Calculated properties

We ran rMS-RPBEl on trigonal In3PBi2 (P3m1) and found that its ΔHf is 0.01 eV/atom.

We ran DFT-PBEsol on triclinic Cu2TlAlS3Se (P1) and found that its ΔHf is -0.50 eV/atom.

When cubic BeMg3Te4 (P-43m) is calculated with DFT-PBEsol, the ΔHf is -0.67 eV/atom.

We ran DFT-HSE06 on MgIr2ZnGa2 (P-3m1) and found that its ΔHf is -0.43 eV/atom.

When tetragonal CrNi4 (I4/m) is calculated with DFT-HSE06, the ΔHf is 0.45 eV/atom.

We ran TPSS on TiVGe (P-62m) (remark: doubtful: it includes the strain energy of another functional's geometry) and found that its ΔHf is -0.53 eV/atom.

When CdPdAu6 (I4/mmm) is calculated with DFT-r2SCAN, the ΔHf is -0.14 eV/atom.

When orthorhombic In3PSb2 (Imm2) is calculated with DFT-r2SCAN, the ΔHf is -0.26 eV/atom.

When orthorhombic VTa (Cmmm) is calculated with DFT-PBEsol, the ΔHf is 0.09 eV/atom.

When tetragonal ZrNbGe2Sb2 (P4mm) is calculated with r²SCAN+D3(BJ), the ΔHf is -0.55 eV/atom.

When monoclinic TiNbC (Cm) is calculated with SevenNet-0 (machine-learned potential), the ΔHf is -0.65 eV/atom.

We ran DFT-r2SCAN on Pt10SiGe (P-1) and found that its ΔHf is -0.21 eV/atom.

When trigonal Pt3SSe5 (P3m1) is calculated with r²SCAN+D3(BJ), the ΔHf is -0.45 eV/atom.

We ran DFT-HSE06 on rhombohedral CdTlAs3O6 (R3) and found that its ΔHf is -1.11 eV/atom.

We ran SOGGA on triclinic PbCd5Te3S3 (P1) and found that its ΔHf is -0.40 eV/atom.

When Rb2AuBi (Cmcm) is calculated with DFT-r2SCAN, the ΔHf is -0.52 eV/atom.

When RhPtSi (F-43m) is calculated with revTPSS, the ΔHf is -0.78 eV/atom.

When rhombohedral BaCa2Ta2O8 (R3m) is calculated with SevenNet-0 (machine-learned potential), the ΔHf is -2.92 eV/atom.

We ran DFT-PBEsol on hexagonal KLuO2 (P63/mmc) and found that its ΔHf is -2.84 eV/atom.

When Cs2AuCl (P4/mmm) is calculated with r²SCAN+D3(BJ), the ΔHf is -1.31 eV/atom.

When LiAgS (Cmme) is calculated with PET-OMat-S+D3(BJ) (machine-learned potential), the ΔHf is -0.78 eV/atom.

We ran WC on rhombohedral MgGa2SiO6 (R3) and found that its ΔHf is -2.37 eV/atom.

When RbLi2SeCl (I4mm) is calculated with SCAN+rVV10 (remark: doubtful: the cell isn't fully relaxed), the ΔHf is -1.71 eV/atom.

When orthorhombic MnPt2 (Immm) is calculated with SCAN (remark: not the ground state; doubtful: it includes the strain energy of another functional's geometry), the ΔHf is -0.47 eV/atom.